Simulation summary

| compound | symmetry | system | theory | remark | electron effective mass m* [m_0] |
|---|---|---|---|---|---|
| Ga<sub>8</sub>P<sub>2</sub>As<sub>4</sub>BiSb | I-42m | - | r²SCAN | - | 0.04 |
| Cd2Hg2SiGeSe8 | C2 | - | r²SCAN | - | 0.15 |
| KNbO<sub>3</sub> | Amm2 | - | EV93 | - | 0.58 |
| Al4GaInP6 | P1 | - | TASK | doubtful | 0.34 |
| CdBeZnHgTe<sub>4</sub> | I-4 | - | GGA-PBEsol | - | 0.08 |
| AcFBrI | R3m | ultrathin sheet, 3 layers thick | LDA (VWN) | - | 0.51 |
| LuScS2Br2 | Pmm2 | sheet, 1 layer | r²SCAN | - | 0.98 |
| CsClF<sub>6</sub> | R-3 | - | r²SCAN | doubtful | 3.20 |
| MgZn<sub>3</sub>Ga<sub>2</sub>P<sub>2</sub>N<sub>8</sub> | P1 | - | GGA-PBEsol | - | 0.30 |
| Al<sub>6</sub>AsSb<sub>5</sub> | C2 | - | GGA-PBEsol | doubtful | 0.20 |
| Li<sub>2</sub>Ba<sub>2</sub>ZrS<sub>5</sub> | C2/m | - | HISS+SOC | - | 0.54 |
| Cu<sub>2</sub>SnCl<sub>6</sub> | R-3 | ultrathin sheet, 2 layers thick | r²SCAN+D3(BJ) | - | 0.46 |
| RbSc5Te4Se4 | Cm | - | GGA-PBEsol | doubtful: two programs disagree under PBEsol | 0.65 |
| Li<sub>2</sub>Cd<sub>2</sub>In<sub>2</sub>Te<sub>5</sub>Se | P1 | - | r²SCAN | - | 0.17 |
| FrAgSnCl6 | P312 | - | r²SCAN+SOC | - | 1.06 |
| MgCd<sub>4</sub>S<sub>3</sub>TeSe | Pm | - | GGA-PBEsol | - | 0.11 |
| K2CdSnS4 | I-42m | - | vdW-DF-cx | - | 0.31 |
| Bi2O3 | P31c | - | r²SCAN | - | 0.34 |
| Bi<sub>6</sub>SeS<sub>5</sub>Te<sub>3</sub> | Cm | - | GAM | - | 0.19 |
| BaSI | C2/m | - | HSE | doubtful | 0.72 |
| Ga<sub>8</sub>Te<sub>5</sub>SeS<sub>2</sub> | Pm | - | rev-vdW-DF2 | - | 0.27 |
| Ca<sub>8</sub>BiSbTe<sub>4</sub>Br<sub>2</sub> | C222 | - | HSE | doubtful | 0.34 |
| CsYMnBr<sub>6</sub> | P312 | - | LDA+U+SOC | - | 0.61 |
| HgAg2SeI2 | Cmc21 | - | GGA-PBEsol | - | 0.20 |
| RbO<sub>4</sub>Br | Pnma | - | r²SCAN | - | 0.79 |
| BaPbAl<sub>4</sub>O<sub>8</sub> | Pm | - | SCAN | doubtful | 4.27 |
| AgCrO<sub>3</sub>F | C2/m | ultrathin sheet, 2 layers thick | r²SCAN+rVV10 | - | 2.67 |
| Pb<sub>4</sub>MgSeS<sub>4</sub> | I4/m | - | GGA-PBEsol | - | 0.21 |
| SiSbTe3 | R-3 | - | LDA | - | 0.11 |
| MgAgCl<sub>3</sub> | R-3 | - | LDA | - | 0.32 |
| MgCdZn2Si2O8 | Pm | - | vdW-DF | - | 0.33 |
| Li<sub>5</sub>CuO<sub>4</sub> | P-1 | - | r²SCAN+D3(BJ) | doubtful | 1.40 |